{"compound": "CrAl4", "space_group": "I4/m", "system": "(110) surface, 9.1 Å film", "method": "DFT-HSE06", "remark": "doubtful: it includes the strain energy of another functional's geometry", "surface energy [J/m²]": 1.02}